With DFT-r2SCAN, we obtain for the (100) surface of CaPd3P (Aea2) (ending in half a plane of Ca over Pd) a half the trace of the surface stress tensor (tensile positive) of 0.8 N/m.
With DFT-r2SCAN, we obtain for the HgAg2SiSe2S2 (100) surface (#5) (terminated by a half layer of Ag over Se) a half the trace of the surface stress tensor (tensile positive) of -0.1 N/m.
Calculations on the (010) surface of La5P4Se (Immm) (ending in La5P4Se over La5P4Se) with r2SCAN+rVV10 yield a half the trace of the surface stress tensor (tensile positive) of 1.1 N/m.
With DFT-r2SCAN, we obtain for the (100) surface of KNaEuNbO5 (P4/nmm) (ending in 2 O over KNaEuNbO) a half the trace of the surface stress tensor (tensile positive) of -0.2 N/m.
Calculations on a (10-10)-oriented surface of sodium strontium gallium phosphide Na3Sr3GaP4 (#186) (terminated by Sr over 2 Na) with r2SCAN+rVV10 yield a half the trace of the surface stress tensor (tensile positive) of 0.4 N/m.
Calculations on the ordered Mg0.2Zn0.8O (11-20) surface (#156) (terminated by MgZn4O5 over MgZn4O5) with DFT-r2SCAN yield a half the trace of the surface stress tensor (tensile positive) of -0.6 N/m.
With DFT-r2SCAN, we obtain for a (100)-oriented surface of molybdenum platinum silicide MoPt3Si4 (#62) (terminated by 0.5 Pt (out of MoPt3) over 0.5 Si (out of 2 Si), 1.5 Si (out of 2 Si), MoPt2.5 (out of MoPt3) and 2 Si) a half the trace of the surface stress tensor (tensile positive) of 1.4 N/m.
With DFT-r2SCAN, we obtain for the tetragonal CuMnAs (111) surface (terminated by As over Mn) a half the trace of the surface stress tensor (tensile positive) of 2.2 N/m.
With DFT-r2SCAN, we obtain for the ordered Hg0.5Zn0.5S (110) surface (#26) (terminated by HgZnS2 over HgZnS2) a half the trace of the surface stress tensor (tensile positive) of 0.1 N/m.
With DFT-r2SCAN, we obtain for the (10-11) surface of CaGa2As2 (P63/mmc) (ending in half a plane of CaGa2 over Ga) a half the trace of the surface stress tensor (tensile positive) of 0.6 N/m.
With DFT-r2SCAN, we obtain for the (100) surface of LaRhIn5 (P4/mmm) (ending in half a plane of In over LaRhIn2) a half the trace of the surface stress tensor (tensile positive) of 1.1 N/m.
Calculations on the La5Sb3Br (10-11) surface (#193) (terminated by a half layer of Br over La) with r2SCAN+rVV10 yield a half the trace of the surface stress tensor (tensile positive) of 0.6 N/m.
With r2SCAN+rVV10, we obtain for the (11-1) surface of K3DyAs2S8 (C2/c) (ending in half a plane of K over K and S) (remark: 4f levels left out) a half the trace of the surface stress tensor (tensile positive) of 0.1 N/m.
With DFT-r2SCAN, we obtain for the ScNiSr2PO3 (100) surface (#129) (terminated by ScNiSr2PO3 over ScNiSr2PO3) a half the trace of the surface stress tensor (tensile positive) of 1.2 N/m.
With DFT-r2SCAN, we obtain for the beta-V2N (0001) surface (terminated by a half layer of N over 3 V) a half the trace of the surface stress tensor (tensile positive) of 0.0 N/m.
With r2SCAN+rVV10, we obtain for the (210) surface of Ba2Sr2Bi2O (I4/mmm) (ending in Ba2Sr2Bi2O over Ba2Sr2Bi2O) a half the trace of the surface stress tensor (tensile positive) of 0.2 N/m.
With DFT-r2SCAN, we obtain for a (210)-oriented surface of ruthenium phosphide Ru2P (#62) (terminated by RuP over Ru) a half the trace of the surface stress tensor (tensile positive) of 3.9 N/m.
Calculations on the (20-1) surface of BiMoO4F (C2/m) (ending in O over Bi) with DFT-r2SCAN yield a half the trace of the surface stress tensor (tensile positive) of 0.2 N/m.
Calculations on the (110) surface of ScRh3C (Pm-3m) (ending in half a plane of Rh over ScRhC) with DFT-r2SCAN yield a half the trace of the surface stress tensor (tensile positive) of 2.1 N/m.
With DFT-r2SCAN, we obtain for the fcc Sm (110) surface (terminated by Sm over Sm) a half the trace of the surface stress tensor (tensile positive) of 1.1 N/m.
With DFT-r2SCAN, we obtain for the intermetallic Ba2PtZn3 (111) surface (#69) (terminated by 2 Zn over 2 Ba) a half the trace of the surface stress tensor (tensile positive) of 0.3 N/m.
Calculations on a (001)-oriented surface of scandium indium sulfide Sc6InS3 (#11) (terminated by a half layer of Sc over a half layer of S, a half layer of Sc, a half layer of Sc, a half layer of S, a half layer of Sc and In) with DFT-r2SCAN yield a half the trace of the surface stress tensor (tensile positive) of 0.6 N/m.
Calculations on the (105) surface of Ir4PtAl5 (P4/mmm) (ending in Ir4PtAl5 over Ir4PtAl5) with DFT-r2SCAN yield a half the trace of the surface stress tensor (tensile positive) of 4.2 N/m.
With DFT-r2SCAN, we obtain for the (10-10) surface of NiAs-type AlAs (P63/mmc) (ending in As over 2 Al) a half the trace of the surface stress tensor (tensile positive) of -0.7 N/m.
With DFT-r2SCAN, we obtain for the (100) surface of Mg2Pt (I4/mcm) (ending in half a plane of Pt over Mg) a half the trace of the surface stress tensor (tensile positive) of 0.6 N/m.
Calculations on the bcc Au (100) surface (terminated by Au over Au) with DFT-r2SCAN yield a half the trace of the surface stress tensor (tensile positive) of 0.5 N/m.
Calculations on a (001)-oriented surface of cobalt silicide Co2Si3 (#116) (terminated by a half layer of CoSi2 over Co) with DFT-r2SCAN yield a half the trace of the surface stress tensor (tensile positive) of 5.9 N/m.
With r2SCAN+rVV10, we obtain for the C4H16I4N2O2Pb (001) surface (#14) (terminated by H over HI) a half the trace of the surface stress tensor (tensile positive) of 0.0 N/m.
With DFT-r2SCAN, we obtain for a (112)-oriented surface of calcium palladium platinum germanide Ca2PdPt3Ge4 (#115) (terminated by PtGe over Ca2PdPtGe2) a half the trace of the surface stress tensor (tensile positive) of 1.2 N/m.
With DFT-r2SCAN, we obtain for a (001)-oriented surface of scandium sulfide Sc6S5 (#12) (terminated by a half layer of S over 3 Sc) a half the trace of the surface stress tensor (tensile positive) of 1.4 N/m.
Calculations on the (101) surface of NbRh (P4/mmm) (ending in NbRh over NbRh) with DFT-r2SCAN yield a half the trace of the surface stress tensor (tensile positive) of 2.0 N/m.
With DFT-r2SCAN, we obtain for the (100) surface of MgZrN2 (I41/amd) (ending in MgZrN2 over MgZrN2) a half the trace of the surface stress tensor (tensile positive) of 3.2 N/m.